{"formula": "Sn3GeO8", "sg": "Cmmm", "case": "(100) surface", "xc": "r²SCAN", "ionization potential [eV]": 7.91}